Sb2Se2Te, two-dimensional (2D) nanosheet, in-plane strain: +2.25%, biaxial
functional: r²SCAN
remark: doubtful
VBM depth below vacuum: 5.72 eV

KSbSeTe, sheet
functional: revPBE+D3(BJ)
VBM depth below vacuum: 4.48 eV

Zr3SnS8 (zirconium tin sulfide), two-dimensional (2D) nanosheet
functional: optB86b-vdW
VBM depth below vacuum: 6.61 eV

GaS (gallium(II) sulfide), two-dimensional (2D) nanosheet, uniaxial strain εyy = +3%, y in-plane and ⊥ shortest lattice vector
functional: PBE+D4
VBM depth below vacuum: 6.30 eV

Zr2N2ClBr, two-dimensional (2D) nanosheet
functional: LDA
remark: doubtful
VBM depth below vacuum: 6.30 eV

Sn2TiS6 (tin titanium sulfide), two-dimensional (2D) nanosheet
functional: PBE
VBM depth below vacuum: 6.77 eV

In5GaTe4Se2, sheet, +2% biaxial strain in its plane
functional: PBE
VBM depth below vacuum: 5.43 eV

HfZrSnS6, sheet, +1.2% biaxial strain in its plane
functional: PBEsol
VBM depth below vacuum: 6.74 eV